Computed values

* cyclo[CH2CH2CH2CH2CH] adsorbed on Al-terminated Al3Ta(110): r2SCAN+rVV10//rev-vdW-DF2 (remark: the same calculation in rev-vdW-DF2 missed its lab check) formation energy relative to CH4(g) and H2(g) 4.13 eV
* bare (100) face of TiN vs. amorphous SiO2 with 4.1 OH per nm², initial uptake of MoOF4 after the inhibitor butanethiol (100 Pa; a layer with a one-molecule gap in each cell wherever it stays), gas-phase precursor at a pressure of 10 Pa: transition-state theory on optB88-vdW//r2SCAN+rVV10 (no better than guessing on published processes) (remark: r2SCAN+rVV10 missed its lab check on sticking probabilities; first steps on ideal surfaces, not a film's selectivity; one patch of a glass that a learned potential made; the slab has a lower form; this approach missed its lab check on selectivity; uptake on TiN(100) is rough) decimal log of the ratio of uptake rates on TiN(100) and on SiO2 at 250 °C -0.2
* 4H-carborundum, lithium dopant on a carbon site (Li_C), 4H, C k site, -1 charge state, off-center Li, resembling a vacancy–interstitial pair, free-carrier scattering neglected, defect concentration 1×10²⁰ cm⁻³: HSE06 (partly with r2SCAN force constants) + T-matrix and Boltzmann transport (remark: the same calculation in r2SCAN missed its lab check on dopants that give free carriers; the defect's scattering is probably a little low; from a small supercell, whose images affect the defect strongly) average defect scattering rate of 2 THz phonons from the force-constant difference alone 0.40 ns⁻¹, average defect scattering rate of 3 THz phonons from the force-constant difference alone 2.2 ns⁻¹, average defect scattering rate of 4 THz phonons from the force-constant difference alone 8.0 ns⁻¹, average defect scattering rate of 6 THz phonons from the force-constant difference alone 93 ns⁻¹, average defect scattering rate of 8 THz phonons from the force-constant difference alone 200 ns⁻¹, average defect scattering rate of 12 THz phonons from the force-constant difference alone 200 ns⁻¹
* RhZn13 (C2/m, #12), r2SCAN-relaxed structure, c < b < a: LAK + Boltzmann transport with a constant relaxation time (remark: the same calculation in r2SCAN missed its lab check on Hall coefficients for a constant mean free path; a component's sign depends on the scattering that is assumed) direction-averaged initial slope dρ_H/dB of the ordinary Hall resistivity at 295 K (negative if electron-like) 1.93 ×10⁻¹⁰ m³/C
* amorphous oxide with a metal composition of In:Ga:Zn = 1:1:2, Zn atom (neighbours O at 1.92, 1.93 and 2.04 Å; H at 1.70 Å; nearest metal Zn at 2.94 Å; 1.7 Å from the defect) at an O vacancy holding two H (charge 0; as two H on metals; the missing O was bonded to 2 In and 2 Zn; nearest metals Zn at 2.1 Å, Zn at 2.2 Å, In at 2.2 Å, In at 2.5 Å and Zn at 3.5 Å): HSE06 ΔSCF on r2SCAN geometries (remark: not checked against measurements; a learned potential made the glass) Zn 2p XPS binding energy shift vs. the mean over Zn atoms in the defect-free film -0.14 eV
* polar orthorhombic (Pca21) Hf0.5Zr0.5O2 with Ta on 6.25% of the cation sites and N on 3.12% of the anion sites, stress-free, one quasi-random Hf15Zr15Ta2O62N2 cell: LDA (remark: not checked against measurements) computed band gap E_g (counting any defect levels) 3.47 eV
* O vacancy in the interfacial region of orthorhombic Hf0.5Zr0.5O2(100) on amorphous Al2O3, 0.0 Å into the amorphous Al2O3 from interface 1, total charge 0, reaction: among the atoms of the O vacancy + H2, a step that breaks Al-H and Al-H and forms Zr-H and Hf-H: r2SCAN+rVV10 (remark: one path at one site in one model; the products have a lower arrangement; not checked against measurements) final-state energy relative to the isolated neutral site and gas-phase H2 -1.22 eV
* Ni + As system (two neutral atoms in free space), classical trajectories on the repulsive branch of the lowest potential curve found, at the stated c.m. energy: scalar-relativistic CCSD(T) (remark: not checked against measurements) momentum-transfer cross section at 100 eV 3.56 Å²
* amorphous phase of InGaZnO4 (270 K/ps quench), O atom (bonded to 1 Ga and 2 Zn at 1.80 to 1.97 Å), pristine, quenched model 8: r2SCAN (remark: such values missed their lab check; a learned potential made the glass) C_Q(¹⁷O) 4.55 MHz, quadrupolar asymmetry 0.81
* MeOH adsorbed on Ge(100)-(2×1), with one Cl on each dimer atom, coverage 0.78 per nm², intact: rev-vdW-DF2//r2SCAN+rVV10 (remark: not checked against measurements) binding energy to the surface (negative if bound) -0.32 eV
* polar orthorhombic (Pca21) Hf0.5Zr0.5O2 with Al on 6.25% of the cation sites and compensating vacancies on 1.56% of the O sites, on a (111) polar-phase template at 0% epitaxial strain, in its own energetically favored orientation, one Hf15Zr15Al2O63 quasirandom configuration: HSE06 on r2SCAN+rVV10 geometries (remark: not checked against measurements) E_HOMO − E_HOMO(polar Pca2_1 film), anion-aligned 0.00 eV, conduction band edge relative to that of the polar Pca21 film, with levels aligned at the anions 0.00 eV
* elemental silicon, substitutional selenium dopant paired with a substitutional selenium dopant (Se_Si–Se_Si), spin state with total moment 0 μB for defect charge +2 and 1 μB for defect charge +1: HSE06 (remark: from an extrapolated curve; such barriers missed their lab check, and real ones can be far lower) classical electron capture barrier at charge +2 from the configuration coordinate diagram 2.30 eV